Mn2C (space group Pnnm), spins 90° spiral by r²SCAN -> calculated band gap 0.00 eV